First-principles data

β-silicon nitride [No. 176], vacancy-phosphorus pair (v_{N}–P_{Si}), charge +1, spin 1/2, on the N site with 3 Si at a mean 1.74 Å, about C1 symmetry, nucleus: N with 1 P at 1.68 Å and 2 Si at 1.76 to 1.77 Å, 1.68 Å from the atom with the most spin by DFT-HSE06 (remark: this charge is never the stable one) -> ¹⁴N isotropic hyperfine coupling constant 11.4 MHz, ¹⁴N anisotropic hyperfine constant b (A∥ = a + 2b) 4.10 MHz, e²Qq/h (¹⁴N) -2.87 MHz, quadrupolar asymmetry parameter ηQ 0.70, Voronoi atomic spin population ρ 0.071 electrons, s-projected spin magnetization within the atom's PAW sphere 0.005 electrons